Calculated properties

According to DFT-r2SCAN, Fe6Si (10-11) in R-3m (half a plane of Fe termination above Fe and Si and, on the other side, half a plane of Fe termination above Fe, Fe, Fe, Fe and Si) has a mean surface energy γ of 2.58 J/m^2 and an average isotropic surface stress (positive = tensile) of 1.6 N/m.
According to r2SCAN with HSE06 band edges, Mg on La's site in LaAsO4 in I41/a has a luminescence band width at 300 K for capture of an electron by the defect with charge 0 of 0.72 eV.
According to r2SCAN+rVV10 with HSE06 band edges, the point defect Sn_i in SnCdP2 chalcopyrite (remark: further charges may be stable) has a number of unpaired electrons per defect of charge +2 of 0.00, a number of unpaired electrons per defect of charge +1 of 1 and a number of unpaired electrons per defect of charge 0 of 0.00.
According to DFT-r2SCAN, the neutral point defect V_W in W7Ta in R-3m (Wyck. 18h, x/a = 0.17, y/b = 0.83, z/c = 0.46, W-rich chemical potentials) has a ΔEf of 4.1 eV.
According to r2SCAN+rVV10, AuSbS2 in P-1 has an Au–S nearest-neighbor distance of 2.29 Å and a Sb–S nearest-neighbor distance of 2.46 Å.
According to r2SCAN+rVV10, As2O3 (10-5) in P21 (O termination above AsO2) has an empty surface state depth below EC of 0.58 eV and an isotropic surface stress f (tensile positive) of 0.1 N/m.
According to r2SCAN+rVV10 with HSE06 band edges, the point defect V_K in AgK2As3Se6 in P21/c (lattice site 4e (0.08, 0.12, 0.24), growth environment where the defect forms most readily) has a formation energy with the Fermi level at midgap of 0.39 eV.
At the r2SCAN with HSE06 band edges level, the point defect V_Ag in Ag10Si4O13 in P-1 (2i Wyckoff site with reduced coordinates (0.21, 0.17, 0.56)) (remark: further charges may be stable) shows a (0/-) thermodynamic transition level above the valence band edge of 0.82 eV and a (0/-) thermodynamic transition level below the conduction band edge of 0.81 eV.
At the DFT-HSE06 level, the point defect Ba_K in KRbS in Pnma shows a (+/0) thermodynamic transition level above the valence band edge of 3.33 eV and a (+/0) thermodynamic transition level below the conduction band edge of 0.07 eV.
At the DD-RSH-CAM level, the point defect Nb_Ti in TiPbO3 in C2/c (4e site (0, 0.7, 0.25)) shows a (+/0) thermodynamic transition level above the valence band edge of 3.63 eV, a (+/0) thermodynamic transition level below the conduction band edge of 1.11 eV, a (0/-) thermodynamic transition level above the valence band edge of 4.65 eV and a (0/-) thermodynamic transition level below the conduction band edge of 0.10 eV.
According to r2SCAN+rVV10, Bi2Ca4O in I4/mmm has a formation energy per atom of -1.8 eV/atom.
According to r2SCAN+rVV10, AlPdCaBa in R3m has a net magnetisation M of the isolated layer of 0.40 μB per formula unit, a layer thickness d (between outermost atomic centres) of 3.97 Å, a layer strain upon isolation from the bulk of 2.9 %, a bulk interlayer spacing of 8.16 Å and a shortest distance between atoms in adjacent layers of 4.53 Å.
According to r2SCAN+rVV10 with HSE06 band edges, the point defect Pb_Bi in In2Bi4S9 in P-3c1 (Wyckoff position 4d (1/3, 2/3, 0.02), most favorable growth conditions for the defect) has a formation energy in the 0 charge state with the Fermi level at the valence band maximum of 0.72 eV and a formation energy in the -1 charge state with the Fermi level at the valence band maximum of 0.72 eV.
According to DFT-r2SCAN, In2PtCa (010) in Cmcm (Ca termination above 2 In) has an E_surf of 0.8 J/m^2.
At the DFT-HSE06 level, the point defect V_H in C2H10As2N2O4 in C2/c (on the 8f position with (x, y, z) = (0.15, 0.19, 0.95)) shows a (+/-) thermodynamic transition level above the valence band edge of 1.24 eV and a (+/-) thermodynamic transition level below the conduction band edge of 3.53 eV.
At the r2SCAN+rVV10 with HSE06 band edges level, the point defect Al_Si in In2Li2SiSe6 in Cc (Δμ at the growth limit of lowest defect ΔHf) shows a formation energy in the +1 charge state with the Fermi level at the valence band maximum of 0.74 eV, a formation energy in the 0 charge state with the Fermi level at the valence band maximum of 1.19 eV and a formation energy in the -1 charge state with the Fermi level at the valence band maximum of 1.84 eV.